compound, space group, method, plasma frequency ωp [eV], RMS Fermi velocity [×10⁵ m/s], electrical resistivity times electron MFP [×10⁻¹⁶ Ω m²], minimum unscreened plasma frequency [eV], ħω_p (max) [eV], best-axis ρλ [×10⁻¹⁶ Ω m²]
rhombohedral Fe₃V(PO₄)₆, "R3, no. 146", r²SCAN+U, 0.61, 0.80, 117, 0.35, 0.93, 54.0
tetragonal YAl₈, "I4/mmm, no. 139", r2SCAN meta-GGA, 6.15, 8.07, 11.5, 6.11, 6.22, 11.3